## Cd2Zn2S3Se [R3m], Au substituting for Cd (site 1 of 4), 1 in 12
DFT-HSE06 results
remark: doubtful
M_tot per cell: 0.000 μ_B
maximum atom-resolved spin moment: 0.042 μ_B

## Rh2Ir5Pt [C222]
MACE-MPA-0 (machine-learned potential) results
volume: 14 A^3/atom

## YCo2In [Pmma], Al_In, 1 out of 8
PBEsol+DMFT results
largest long-lived d-shell local moment in the paramagnetic state: 0.936 μ_B
largest unscreened (instantaneous) d-shell local moment: 1.636 μ_B

## BaMgAg2In2 [C2/m], Sr_Ba, 1 out of 4
r2SCAN+SOC results
DOS within ~0.4 eV of E_F: 0.456 states/eV per atom

## Zr2AlN [R-3m], (11-20) face, d_slab = 8.0 Å
DFT-PBEsol results
E_surf: 2.0 J m-2

## In4Sn4BiSb3 [P-43m]
DFT-HSE06 results
remark: doubtful: it includes the strain energy of another functional's geometry
formation energy referenced to the F-43m phases of InSnBi and InSnSb: -1.469 meV atom⁻¹

## NaMnO4 [P2_1/c]
DFT-r2SCAN results
formation energy: -1.5 eV/atom

## BaZnGe3 [I4mm]
PBEsol+D3(BJ) results
DOS within ~0.4 eV of E_F: 0.327 states/eV per atom

## SnAs4S7 [Cm]
DFT-PBEsol results
crystallographic density D_x: 4.108 g cm⁻³
average nearest-neighbor distance ⟨d_NN⟩: 2.417 Å
cell length a: 13.22 Å
cell parameter along the b axis: 3.624 Å
lattice constant c: 11.36 Å
angle β between the conventional lattice vectors a and c: 107.2 °

## MnFe6PtNi8 [I4mm], Co_Fe (site 3 of 6), 16.7% Co substitution
DFT-PBEsol results
cell length a: 3.529 Å
lattice constant c: 28.45 Å
doped-site bond distance d_avg, averaged over the 12 nearest neighbours: 2.479 Å
ΔV_atom/V_atom: -0.509 %

## In2AlPSbAs [Pm]
BEEF-vdW results
reflectivity at 589 nm: 38.86 %
refractive index n (λ = 589 nm): 4.019
absorption index k at 589 nm: 1.050
refractive index n (λ = 193 nm): 0.957
absorption index k at 193 nm: 2.280

## Ca2PdAu [Fm-3m], (110) face, d_slab = 5.0 Å
DFT-HSE06 results
remark: doubtful
DOS within ~0.2 eV of E_F: 0.410 states/eV per atom